According to r2SCAN, a (10$\bar{1}$0)-oriented surface of calcium metaborate (P6$_3$) has a surface energy of 1.32 J/m^2.